## SrNi<sub>3</sub>(CO<sub>3</sub>)<sub>4</sub> (space group R32, No. 155), at 600 K
r2SCAN+U results
lattice thermal conductivity (a): 1.5 W/(m K)
lattice thermal conductivity (b): 1.5 W/(m K)
lattice thermal conductivity (c): 1.5 W/(m K)

## ordered Mg<sub>0.25</sub>Zn<sub>0.75</sub>O (space group Cm, No. 8)
r2SCAN results
remark: signs depend on the cell's orientation
piezoelectric stress coefficient (e11): -0.62 C/m²
piezoelectric stress coefficient (e12): 0.57 C/m²
piezoelectric stress coefficient (e13): -0.04 C/m²
piezoelectric stress coefficient (e15): -0.86 C/m²
piezoelectric stress coefficient (e24): 0.22 C/m²
piezoelectric stress coefficient (e26): 0.43 C/m²

## MgTiN2 (space group Pnma), at 600 K
r2SCAN results
frequency below which heat is carried (50%): 93 cm-1
frequency below which heat is carried (90%): 305 cm-1

## YNbN2 (space group P63/mmc)
HSE06 + spin-orbit coupling results
undoped carriers of each sign (300 K): 8.3e+15 per cm³
undoped carriers of each sign (600 K): 7.6e+17 per cm³
undoped carriers of each sign (900 K): 4.6e+18 per cm³

## Ca5Te4Se (space group Immm)
r2SCAN+rVV10 results
formation energy: -1.99 eV/atom

## Pd<sub>2</sub>B (space group Pnnm, No. 58)
r2SCAN results
formation energy: -0.28 eV/atom

## WSi (space group P4/nmm)
r2SCAN results
resistivity at 300 K: 15.0 μΩ cm

## Sc2SnTe4 (space group C2/m)
r2SCAN+rVV10 results
rms displacement at 298 K (Sc, a): 0.120 Å
rms displacement at 298 K (Sc, b): 0.109 Å
rms displacement at 298 K (Sc, c): 0.107 Å
rms displacement at 298 K (Sn, a): 0.136 Å
rms displacement at 298 K (Sn, b): 0.125 Å
rms displacement at 298 K (Sn, c): 0.144 Å